Formula & Case & Functional & Remark & E$_{FS}$ relative to neutral DB + H$_{2}$(g) [eV] \\
\hline
C adatom on the hollow site with a dangling bond and three Si back-bonds, near the SiO$_{2}$ interface on polar 4H-SiC faces (model 3) & 0.5 Å into the amorphous SiO2 from interface 1, the Si face, (0001), of 4H-SiC against SiO2, total charge 0, reaction: C• + H2 → C-H + H & r2SCAN+rVV10 & one path at one site in one model; the products have a lower arrangement; the same calculation in HSE06 missed its lab check & -0.05 \\